LaZr2Si [Cmcm] by HSE06 → density of states within about 0.4 eV of the Fermi energy 0.907 states/eV per atom
ordered Ba0.5Sr0.5Cu3Si [P21/m, No. 11], superlattice with a 2 + 2 repeat by HSE06 → density of states within about 0.4 eV of the Fermi energy 0.381 states/eV per atom
BMoW [P4/nbm, No. 125], superlattice with a 2 + 2 repeat by r2SCAN+SOC → density of states within about 0.4 eV of the Fermi energy 0.539 states/eV per atom
Ga2HgNi3 [P4/mmm, No. 123] by v2-sregTM → density of states within about 0.4 eV of the Fermi energy 0.488 states/eV per atom
AgAu6In [P-6m2] by r2SCAN (remark: doubtful: the k-mesh, or the interpolation on it, may be too coarse) → density of states within about 0.4 eV of the Fermi energy 0.255 states/eV per atom
ordered Mg0.5Cd0.5GeP2 [R3m, No. 160], superlattice with a 1 + 1 repeat by MGGAC → density of states within about 0.4 eV of the Fermi energy 0.125 states/eV per atom
MoW3 [Immm] by rev-vdW-DF2 → density of states within about 0.4 eV of the Fermi energy 0.527 states/eV per atom
Cu4LaLi2P4Y [P-3m1, No. 164], superlattice with a 2 + 2 repeat by HSE06 → density of states within about 0.4 eV of the Fermi energy 0.046 states/eV per atom
SnTi2 [P63/mmc, No. 194] by AM05 → density of states within about 0.4 eV of the Fermi energy 0.961 states/eV per atom
AuLiPd [P-4m2, No. 115], superlattice with a 2 + 2 repeat by MS0 → density of states within about 0.4 eV of the Fermi energy 0.412 states/eV per atom
AgCu2Pt [P2/c, No. 13], superlattice with a 4 + 4 repeat by PBEsol → density of states within about 0.4 eV of the Fermi energy 0.354 states/eV per atom
GeRuTa [Pnma, No. 62] by PBEsol → density of states within about 0.4 eV of the Fermi energy 0.610 states/eV per atom
AlMnV2 [P42/mmc, No. 131] by SCAN → density of states within about 0.4 eV of the Fermi energy 0.758 states/eV per atom
FeNb2 [I4/mcm, No. 140] by r2SCAN → density of states within about 0.4 eV of the Fermi energy 1.095 states/eV per atom
PtV5 [Cmmm, No. 65] by PBEsol → density of states within about 0.4 eV of the Fermi energy 0.874 states/eV per atom
Fe2NbPt [P4/mmm, No. 123] by LDA → density of states within about 0.4 eV of the Fermi energy 0.965 states/eV per atom, spin polarization near the Fermi level -46.44 %, largest local spin magnetic moment μ_spin 1.535 Bohr magnetons
ordered In2Se0.5S0.5 [R-3m, No. 166], superlattice with a 2 + 2 repeat by r2SCAN → density of states within about 0.4 eV of the Fermi energy 0.305 states/eV per atom
CCd2SiTi4 [P2/c, No. 13], superlattice with a 2 + 2 repeat by PBEsol → density of states within about 0.4 eV of the Fermi energy 0.677 states/eV per atom
PbS3Ti [Pm-3m, No. 221] by WC → density of states within about 0.4 eV of the Fermi energy 0.321 states/eV per atom
Ir3Ta [P63/mmc, No. 194] by mBEEF → density of states within about 0.4 eV of the Fermi energy 0.346 states/eV per atom
InN2Ti6Tl [P4/mmm, No. 123], superlattice with a 2 + 2 repeat by r2SCAN → density of states within about 0.4 eV of the Fermi energy 1.026 states/eV per atom
tantalum arsenide [Pnma, No. 62] by MS-PBEl → density of states within about 0.4 eV of the Fermi energy 0.366 states/eV per atom
HgSnSe [Cmme] by SCAN → density of states within about 0.4 eV of the Fermi energy 0.135 states/eV per atom
Hf3Zr3MnInBi [P3], 2 + 2 superlattice by r2SCAN → density of states within about 0.4 eV of the Fermi energy 0.937 states/eV per atom